When the tetragonal TaGa<sub>2</sub>Al(100) surface (I4/mmm) (15.2 Å film) is calculated with HSE03, the electronic DOS in a window of about ±0.2 eV centered on the Fermi energy is 0.286 states/eV per atom.
We ran PBEsol+DMFT on the inverse trirutile Cr<sub>2</sub>WO<sub>6</sub>(100) surface (P4<sub>2</sub>/mnm) (6.8 Å film) (remark: not the ground state) and found that its maximum long-time d-shell magnetic moment in the paramagnetic phase is 2.886 μ_B and its highest instantaneous on-site magnetic moment of the d electrons is 3.034 μ_B.
When a neutral W vacancy (site 1 of 2) in W2MoVTe8 (P3m1) (36-atom cell, from the pure elements) is calculated with DFT-r2SCAN (remark: doubtful: it includes the strain energy of another functional's geometry), the energy of formation is 3.10 eV.
We ran DFT (LDA) on a gallium-on-carbon substitution in monoclinic Sr<sub>2</sub>CN<sub>2</sub>ClBr (Cm) (25% Ga) and found that its net spin magnetic moment per cell is 1 μ_B and its largest atomic spin magnetic moment is 0.214 μ_B.
We ran BEEF-vdW on the (010) surface of Sc2InN3 (Pmmn) (9.1 Å film) and found that its electron affinity χ is 3.00 eV.
We ran DFT-r2SCAN on the tetragonal Mg<sub>2</sub>La<sub>3</sub>Ag(101) surface (P4/mmm) (11.0 Å film) and found that its electronic DOS in a window of about ±0.2 eV centered on the Fermi energy is 0.991 states/eV per atom.
When a slab model of the (110) surface of Zr<sub>5</sub>NO<sub>2</sub> (about 10 Å thick (on the ordered crystal's own axes), with C for the outermost O) is calculated with DFT-PBEsol, the E<sub>vac</sub> − E<sub>F</sub> is 3.29 eV.
We ran DFT-PBEsol on a neutral lithium interstitial defect in triclinic AlBr<sub>4</sub> (P-1) (30-atom cell) and found that its net spin magnetic moment per cell is 1 μ_B and its largest atomic spin magnetic moment is 0.479 μ_B.
When the (11-20) surface of MnRh3Ga2 (P-3m1) (8.5 Å film) is calculated with DFT-PBEsol, the net magnetic moment μ is 0.70 μB per atom.
We ran DFT-HSE06 on Ag substituting for Nb in fergusonite LaNbO4 (C2/c) (1 in 4) and found that its substitution energy is 14.53 eV.
We ran PBEsol+DMFT on FeCo2NiSe6 (R3) and found that its maximum long-time d-shell magnetic moment in the paramagnetic phase is 0.433 μ_B and its highest instantaneous on-site magnetic moment of the d electrons is 1.736 μ_B.
We ran r2SCAN+D3(BJ) on Mg substituting for Sc in ScIn2N3 (P-3m1) (1 in 4) (remark: doubtful) and found that its net spin magnetic moment per cell is 0.249 μ_B and its largest atomic spin magnetic moment is 0.042 μ_B.
When a manganese-on-titanium substitution (next to 2 Ir and 6 Ru) in orthorhombic Ti<sub>6</sub>Ru<sub>5</sub>Ir (Immm) (1 in 12) is calculated with DFT-HSE06, the electronic DOS in a window of about ±0.4 eV centered on the Fermi energy is 0.141 states/eV per atom, the degree of spin polarisation around E<sub>F</sub> is -6.43 %, the net spin magnetic moment per cell is 4.839 μ_B and the largest atomic spin magnetic moment is 4.308 μ_B.
When the monoclinic Ti<sub>2</sub>Ru<sub>3</sub>Ni<sub>2</sub>Al<sub>3</sub>(100) surface (C2/m) (11.9 Å film) is calculated with r2SCAN+rVV10, the electronic DOS in a window of about ±0.2 eV centered on the Fermi energy is 0.591 states/eV per atom.
We ran DFT-r2SCAN on In substituting for Ga (next to 8 Ga and 4 La) in LaScGa6 (P4/mmm) (1 in 24) and found that its electronic DOS in a window of about ±0.4 eV centered on the Fermi energy is 0.417 states/eV per atom.
We ran HISS+SOC on a (010) film of TaWMo2 (about 9 Å thick (on the ordered crystal's own axes), with Ru for the outermost Mo) and found that its E<sub>vac</sub> − E<sub>F</sub> is 4.73 eV.